[MACE-MPA-0 (machine-learned potential)] RbNaMg₂As₂ (P4mm, no. 99): Voigt–Reuss–Hill shear modulus = 7.91 GPa, Hill Young's modulus EH = 21.11 GPa, elastic modulus C11 = 62.51 GPa, elastic modulus C12 = 10.10 GPa, elastic modulus C13 = 11.08 GPa, elastic modulus C33 = 22.27 GPa
[Stillinger-Weber (force field)] zinc blende ZnS: Voigt–Reuss–Hill shear modulus = 21.84 GPa, Hill Young's modulus EH = 59.99 GPa, elastic modulus C11 = 104.5 GPa, elastic modulus C12 = 66.17 GPa, elastic modulus C44 = 23.81 GPa, Poisson's ratio νH in the Hill approximation = 0.373; vs lab value: shear modulus 31.5 GPa (sphalerite, 298 K), Young's modulus 74.5 GPa (Cleartran), C11 102 GPa (sphalerite, single crystal, 298 K), C12 62.7 GPa (zinc blende), C44 46.2 GPa (cubic ZnS structure), Poisson's ratio 0.29 (sphalerite, CVD material)
[SevenNet-l3i5 (machine-learned potential)] MoCu2Al (P4/mmm): Voigt–Reuss–Hill shear modulus = 59.96 GPa, Hill Young's modulus EH = 158.1 GPa, elastic modulus C11 = 200.7 GPa, elastic modulus C12 = 118.9 GPa, elastic modulus C13 = 123.9 GPa, elastic modulus C33 = 171.9 GPa
[PET-OMAD-S (machine-learned potential)] KNa₂Au₃As₂ (R3̄m, no. 166): Voigt–Reuss–Hill shear modulus = 12.91 GPa, Hill Young's modulus EH = 34.27 GPa, elastic modulus C11 = 50.67 GPa, elastic modulus C12 = 25.63 GPa, elastic modulus C13 = 22.49 GPa, elastic modulus C33 = 54.82 GPa
[PET-OMAD-S (machine-learned potential)] BaRhAl₆ (P4/mmm, no. 123): Voigt–Reuss–Hill shear modulus = 38.95 GPa, Hill Young's modulus EH = 98.57 GPa, elastic modulus C11 = 125.7 GPa, elastic modulus C12 = 35.92 GPa, elastic modulus C13 = 49.20 GPa, elastic modulus C33 = 109.8 GPa
[MACE-MPA-0 (machine-learned potential)] Rh₃Cu (P4/mmm, no. 123): Voigt–Reuss–Hill shear modulus = 101.4 GPa, Hill Young's modulus EH = 263.0 GPa, elastic modulus C11 = 388.4 GPa, elastic modulus C12 = 114.2 GPa, elastic modulus C13 = 171.6 GPa, elastic modulus C33 = 263.8 GPa
[DFT-PBEsol] In3Ga2Sb3Te3 (Pmm2): Voigt–Reuss–Hill shear modulus = 15.47 GPa, Hill Young's modulus EH = 39.22 GPa, Γ-point frequency of the computational cell's topmost phonon branch = 210.4 1/cm, ΔH_mix relative to Ga₅Sb₃Te₃ (Pmm2) and In₅Sb₃Te₃ (Pmm2) = 4.142 meV/atom, Poisson's ratio νH in the Hill approximation = 0.267, speed of sound (longitudinal, polycrystalline) = 2.954 km/s
[DFT-PBEsol] RbTaSICl₃ (P1, no. 1): Voigt–Reuss–Hill shear modulus = 4.98 GPa, Hill Young's modulus EH = 12.30 GPa, Γ-point frequency of the computational cell's topmost phonon branch = 457.1 1/cm, Poisson's ratio νH in the Hill approximation = 0.236, speed of sound (longitudinal, polycrystalline) = 1.881 km/s, transverse wave speed cT in a polycrystalline solid = 1.105 km/s
[DFT-PBEsol] Al₇P₄Sb₃ (R3m, no. 160): Voigt–Reuss–Hill shear modulus = 36.33 GPa, Hill Young's modulus EH = 92.60 GPa, elastic modulus C11 = 122.5 GPa, elastic modulus C12 = 42.60 GPa, elastic modulus C13 = 37.11 GPa, elastic modulus C33 = 137.1 GPa
[PET-OMat-S (machine-learned potential)] Na₂LaSbTe₄ (P2/m, no. 10): Voigt–Reuss–Hill shear modulus = 14.83 GPa, Hill Young's modulus EH = 37.54 GPa, Poisson's ratio νH in the Hill approximation = 0.266, speed of sound (longitudinal, polycrystalline) = 3.047 km/s, transverse wave speed cT in a polycrystalline solid = 1.722 km/s, Debye temperature ΘD from the average sound velocity = 176.2 K
[DFT-PBEsol] Sr₂TaNO₃ (Cmcm, no. 63): Voigt–Reuss–Hill shear modulus = 74.95 GPa, Hill Young's modulus EH = 190.3 GPa, Poisson's ratio νH in the Hill approximation = 0.270, speed of sound (longitudinal, polycrystalline) = 5.907 km/s, transverse wave speed cT in a polycrystalline solid = 3.317 km/s
[PET-OMAD-S+D3(BJ) (machine-learned potential)] CsRb₂Au₃As₂ (R3̄m, no. 166): Voigt–Reuss–Hill shear modulus = 10.44 GPa, Hill Young's modulus EH = 27.98 GPa, elastic modulus C11 = 44.30 GPa, elastic modulus C12 = 15.87 GPa, elastic modulus C13 = 21.92 GPa, elastic modulus C33 = 59.54 GPa
[PET-OMat-S (machine-learned potential)] SrAgAl₆ (P4/mmm, no. 123): Voigt–Reuss–Hill shear modulus = 25.43 GPa, Hill Young's modulus EH = 66.62 GPa, elastic modulus C11 = 90.84 GPa, elastic modulus C12 = 26.95 GPa, elastic modulus C13 = 49.17 GPa, elastic modulus C33 = 103.2 GPa
[PET-MAD-S 1.6 (machine-learned potential)] half-Heusler HfPtGe: Voigt–Reuss–Hill shear modulus = 54.25 GPa, Hill Young's modulus EH = 145.7 GPa, elastic modulus C11 = 201.9 GPa, elastic modulus C12 = 130.3 GPa, elastic modulus C44 = 71.65 GPa, Poisson's ratio νH in the Hill approximation = 0.343
[PET-OMat-S (machine-learned potential)] MoCoRh₅In (Pmmm, no. 47): Voigt–Reuss–Hill shear modulus = 108.4 GPa, Hill Young's modulus EH = 275.1 GPa, Poisson's ratio νH in the Hill approximation = 0.269, speed of sound (longitudinal, polycrystalline) = 5.526 km/s, transverse wave speed cT in a polycrystalline solid = 3.107 km/s, Debye temperature ΘD from the average sound velocity = 422.1 K
[DFT-PBEsol] In₂GaAlSb₃P (P1, no. 1): Voigt–Reuss–Hill shear modulus = 27.84 GPa, Hill Young's modulus EH = 71.11 GPa, Γ-point frequency of the computational cell's topmost phonon branch = 386.9 1/cm, ΔH_mix relative to In₂GaAlP₄ (I4̄) and In₂GaAlSb₄ (I4̄) = 22.40 meV/atom, Poisson's ratio νH in the Hill approximation = 0.277, theoretical Vickers hardness (Hv, empirical model) = 4.203 GPa